{"compound": "MgO", "system": "Ag-on-Mg substitution, charge +1, spin 1, about Oh symmetry, nucleus: Mg with 6 O at 2.08 to 2.13 Å, 3.01 Å from the atom with the most spin, mean of 12 alike", "method": "r2SCAN on HSE06 geometries", "remark": "the isotropic part lacks core polarization", "isotropic ²⁵Mg hyperfine coupling a [MHz]": 0.52, "axial ²⁵Mg hyperfine coupling b (A∥ = a + 2b) [MHz]": -0.09}